DFT results

In6GaBi2 [C2/m], (110) surface, 9.3 Å film | DFT-PBEsol | work function: 3.96 eV
LaAu2ZnAl, film, in (100) orientation,, approx. thickness 8 Å, Ge instead of the outermost Al | DFT-r2SCAN | work function: 3.62 eV
(110)-oriented SrCa2Zn3 surface [P4/mmm], d_slab = 10.4 Å | DFT-r2SCAN | work function: 2.99 eV
(001)-oriented Y3Fe4Ga4 surface [I-43m], d_slab = 10.9 Å | HSE12 (remark: doubtful) | work function: 4.58 eV
(100)-oriented TiIn2 surface [Cmmm], d_slab = 4.2 Å | DFT-PBEsol | work function: 3.95 eV
(101)-oriented Co3PdNi2 surface [P4/mmm], d_slab = 9.8 Å | DFT-PBEsol | work function: 4.69 eV
TaCo2In [Fm-3m], (110) surface, 6.4 Å film | DFT-r2SCAN | work function: 4.62 eV
(110)-oriented SrY4Rh5 surface [P4/mmm], d_slab = 9.6 Å | BLYP | work function: 2.42 eV